DFT results

We ran r²SCAN on Er₆RuPd₂ intermetallic (P6̄2m, No. 189) and found that its formation enthalpy is -0.58 eV per atom.
We ran r²SCAN on Cu₃Mg₈O₁₂Sb (P3̄1m, No. 162) and found that its density ρ is 4.06 g/cm3 and its E_coh per atom is 4.87 eV per atom.
We ran HSE06 with 10% exact exchange on the ruthenium niobium oxide Ru₂Nb₃O₁₀ (P4₂/mnm, No. 136) (share: 10) and found that its energy gap Eg from HSE06 with a mixing parameter of 10% is 0.00 eV.
We ran r²SCAN on CN₂Re₅W₂ (P6̄m2, No. 187) and found that its net spin moment is 0.00 Bohr magnetons per atom.
When the (001) surface of Hf2TaC3 (Immm) is calculated with the study of adsorption in HSE06+D4 (starting from r2SCAN's structures), the adsorption energy of hydrogen from HSE06 with the D4 dispersion correction is -0.19 eV.
When Fe₂GeSiZr₂ (Pmc2₁, No. 26) is calculated with r²SCAN, the formation enthalpy is -0.66 eV per atom.
When the sodium gallium thorium nitride Na₂Ga₄Th₄N₅ (P3̄m1, No. 164) is calculated with r2SCAN+rVV10, the cell volume per atom is 20.2 Å³ per atom.
We ran r²SCAN on Gd₁₅O₄₀Si₈Ti (P1, No. 1) (remark: the magnetic order is undecided) and found that its maximum local magnetic moment is 6.88 μ_B, its saturation magnetic polarisation Js is 0.51 T and its energy of the lowest non-ferromagnetic order relative to the ferromagnetic state is -2 meV per magnetic atom.